DFT results

| crystal | symmetry | system | functional | substitutional energy [eV] |
|---|---|---|---|---|
| Tl2ZrBr6 | R-3 | substitutional Pb on the Tl site, on 1 of 8 sublattice sites | r2SCAN+rVV10 | 1.3 |